First-principles data

Ru(0001)-p(2×2)-O (θ = 1/4, hcp sites), surface Ru atom (bonded to 9 Ru, and to Cl of the adsorbate; 1.2 Å below the adsorbate-free surface's top heavy atom) beside intact adsorbed HCl, at a coverage of 0.99/nm² by PBEsol ΔSCF on r2SCAN+rVV10 geometries (remark: at best metastable, as a reacted form is lower) -> core-level Ru 3d5/2 binding energy (from the Fermi level, calibrated to one measured line) 279.66 eV, core-level Ru 3d5/2 binding-energy shift (relative to the substrate's own line) -0.33 eV
bare RuAl(110), surface Ru atom (bonded to 6 Al and 4 Ru, and to S of the adsorbate; 0.1 Å above the adsorbate-free surface's top heavy atom) beside reacted BuSH (split into C4H9S (on Ru) and H (on Ru)), coverage 1.00 per nm² by PBEsol ΔSCF on r2SCAN+rVV10 geometries (remark: its lab check passed, but had no case like this; its calibration, in a metal, may not carry over; other products may be lower) -> core-level Ru 3d5/2 binding energy (from the Fermi level, calibrated to one measured line) 278.98 eV